First-principles data

Crystal  Symmetry  Method  Remark  ΔHf [eV per atom]  measured
CuSeO3  P21/m  r2SCAN meta-GGA  doubtful: it includes the strain energy of another functional's geometry  -0.5  CuSeO3 (orthorhombic, Pbca): formation enthalpy = -431.5 kJ/mol (298 K)
trigonal InGeS₃  P3̄1m  DFT-LDA  -  -0.5  -
rhombohedral Hg₇S₃Te₄  R3m  GGA-PBEsol  -  -0.1  -
tetragonal PbZn₄Se₅ (lead zinc selenide)  I4/mmm  MACE-MPA-0 (machine-learned potential)  -  -0.4  -
tetragonal HfMo₄N₄ (hafnium molybdenum nitride)  I4/m  GGA-PBEsol  -  -0.7  -
monoclinic intermetallic ZrTa₂W₈  C2/m  rev-vdW-DF2  doubtful: it includes the strain energy of another functional's geometry  0.0  -
trigonal intermetallic TiMoCo₈Al₂  P3m1  SevenNet-l3i5 (machine-learned potential)  -  -0.2  -
LiZn2GaS4  I-42m  r2SCAN meta-GGA  -  -1.1  -
triclinic SeO₂  P1  RPA@r2SCAN  doubtful: it includes the strain energy of another functional's geometry  -0.7  SeO2 (P42/mbc): formation enthalpy = -53.9 kcal/mol, or -0.7791 eV/atom (crystalline, rotating bomb calorimetry)
trirutile CuTa₂O₆  -  SevenNet-l3i5 (machine-learned potential)  -  -2.3  -
tetragonal Ti₂PtNiCu₂Al₂  P4̄m2  vdW-DF  -  -0.6  -
monoclinic CaTiP₂O₈  C2/m  HSE06 hybrid DFT  -  -2.9  -